We ran r2SCAN with the gap of HSE06, with independent particles on PbBi2MgTi2O9 (P1) and found that its maximum refractive index over all polarization directions at a wavelength of 450 nm is 2.40.

When Cs4HfZnBi2Te2 (Pccm) is calculated with r2SCAN, the ρ is 5.16 g/cm³, the formation energy with respect to competing phases is 61 meV/atom and the cohesive energy per atom is 2.75 eV atom⁻¹.